We ran r2SCAN on Ru3CoSc2 in R-3m and found that its formation energy is -0.4 eV per atom. We ran r2SCAN on CoTi6Se2 in P-62m and found that its shear modulus is 83.3 GPa, its Young's modulus is 210 GPa, its Poisson ratio is 0.26, its density is 6.04 g/cm³, its hydrostatic bulk modulus is 146 GPa and its universal anisotropy index is 0.03. When Pt4Pd2Ta in C2/m is calculated with r2SCAN, the nearest neighbours (Pd–Pd) is 2.73 Å, the nearest neighbours (Pd–Pt) is 2.75 Å and the nearest neighbours (Ta–Pt) is 2.75 Å. When AlPdNiLa in P-3m1 is calculated with r2SCAN, the resistivity times mean free path along worst axis is 21.4 ×10⁻¹⁶ Ω m². We ran r²SCAN+rVV10 on C30H30Fe2N6O11 in C2 and found that its calculated band gap is 1.8 eV. We ran r²SCAN+rVV10 on B2I4Br2 in Pm and found that its distance to the next valence band is 0.29 eV. We ran r²SCAN+rVV10 on CdPbNa2Te4 in I-4 and found that its mean Bader basin volume (Na) is 11.7 Å³, its mean Bader basin volume (Cd) is 24.5 Å³, its mean Bader basin volume (Pb) is 29.9 Å³ and its mean Bader basin volume (Te) is 56.3 Å³. We ran r²SCAN+rVV10 on CuGdRaSe3 in Cmcm and found that its mean Bader charge (Ra) is 1.49 e, its mean Bader charge (Gd) is 1.84 e, its mean Bader charge (Cu) is 0.30 e and its mean Bader charge (Se) is -1.21 e. When MgVSi2O6 in C2/c is calculated with HSE06, the calculated least direct gap is 3.59 eV. When Ti10GeBi6 in P-31m is calculated with r2SCAN, the field gradient Vzz (Ge) is -3.18 ×10²¹ V/m², the field gradient's asymmetry (Ge) is 0.00, the quadrupole coupling size (Ge) is 15.1 MHz, the highest NQR line (Ge) is 2.51 MHz, the field gradient Vzz (Bi) is 21.8 ×10²¹ V/m² and the field gradient's asymmetry (Bi) is 0.97. When FeSr3NaO6 in R-3c is calculated with r²SCAN+U, the mean Bader charge (Na) is 0.85 e, the mean Bader charge (Sr) is 1.59 e, the mean Bader charge (Fe) is 1.94 e and the mean Bader charge (O) is -1.26 e. When Al2Pt3Ba in P6/mmm is calculated with r2SCAN, the absorption of a small sphere in water (400 to 700 nm) is 31 μm²/μm³ and the absorption of a small sphere in water (700 to 1350 nm) is 3.8 μm²/μm³. We ran r2SCAN on PdK2Cl2F4 in I4/mmm and found that its formation energy is -2.0 eV per atom. We ran r²SCAN+U on MoFe2Sr3O9 in C2/m and found that its gap slope with pressure is -18.9 meV/GPa, its calculated gap slope with log volume is 3.01 eV, its calculated least direct gap slope with log volume is 3.01 eV, its log moment slope with log volume is 0.09 and its hydrostatic bulk modulus is 159 GPa. We ran r²SCAN+U on KNi3AlSi3O10(OH)2 in P1 and found that its electron density of states mass is 0.34 m_e, its effective density of conduction states at 300 K is 5e+18 per cm³, its distance to the next conduction band of its spin is 0.62 eV, its distance to the conduction bottom of the other spin is 0.06 eV, its hole mass is 3.4 m_e and its hole density of states mass is 3.7 m_e. We ran r2SCAN on ScHfNiIr in F-43m and found that its mean Bader basin volume (Sc) is 9.9 Å³, its mean Bader basin volume (Hf) is 13.4 Å³, its mean Bader basin volume (Ni) is 16.6 Å³ and its mean Bader basin volume (Ir) is 26.0 Å³. When InTl2NaF6 in Fm-3m is calculated with r2SCAN, the energy above hull is 0.0 meV/atom, the cohesive energy is 3.84 eV/atom, the density is 6.78 g/cm³ and the formation energy with spin-orbit coupling is -2.508 eV/atom. We ran r²SCAN with spin–orbit coupling on MgSrBr4 in P2/m and found that its valence spin splitting is 0.00 meV, its valence spin splitting coefficient α is 0.00 eV Å, its conduction spin splitting is 0.00 meV and its conduction spin splitting coefficient α is 0.00 eV Å. When Zn3AgLa in Cmcm is calculated with r2SCAN, the reflectance (450 nm) is 56 %, the reflectance (550 nm) is 61 %, the reflectance (633 nm) is 58 % and the reflectance (650 nm) is 60 %. We ran r²SCAN+rVV10 on PdCeKSe3 in P21/m and found that its electrons per atom (filled shells, K 3p) is 6.0, its band centre from the Fermi level (filled shells, K 3p) is -13.87 eV, its electrons per atom (filled shells, Ce 5d) is 2.2, its electrons per atom (filled shells, Ce 4f) is 1.0, its band centre from the Fermi level (filled shells, Ce 4f) is -1.12 eV and its electrons per atom (filled shells, Pd 4d) is 9.1. We ran HSE06 on Sn3(PO4)2 in C2/c and found that its calculated least direct gap is 3.84 eV, its calculated band gap with spin-orbit coupling is 3.37 eV and its calculated least direct gap with spin-orbit coupling is 3.82 eV. We ran r2SCAN on SnZnTeO6 in P321 and found that its electrons per atom (filled shells, Te 5s) is 0.7, its band centre from the valence band top (filled shells, Te 5s) is -9.44 eV, its electrons per atom (filled shells, Te 5p) is 1.2, its band centre from the valence band top (filled shells, Te 5p) is -5.19 eV, its electrons per atom (filled shells, O 2p) is 5.1 and its band centre from the valence band top (filled shells, O 2p) is -2.43 eV. When ZrTiIr2 in P4/mmm is calculated with r2SCAN, the nearest neighbours (Ti–Ir) is 2.64 Å and the nearest neighbours (Zr–Ir) is 2.93 Å. We ran r2SCAN on Sc6AuSe3S2 in C2/m and found that its interband ε2 (0.5 eV) is 43, its interband ε2 (0.75 eV) is 41, its interband ε2 (1 eV) is 35, its interband ε2 (1.25 eV) is 29, its interband ε2 (1.5 eV) is 19 and its interband ε2 (2 eV) is 9.0.